We ran SevenNet-0 (machine-learned potential) on ordered MnSi₀.₅Ge₀.₅ [#4] and found that its arithmetic mean of the Voigt and Reuss shear moduli is 52.26 GPa, its Young's modulus (Voigt–Reuss–Hill average) is 137.9 GPa, its ν_VRH is 0.319, its longitudinal wave velocity of the polycrystalline aggregate is 5.278 km s⁻¹, its transverse sound velocity v_t of the polycrystalline aggregate is 2.722 km s⁻¹ and its Debye temperature from elastic wave velocities is 392.1 K.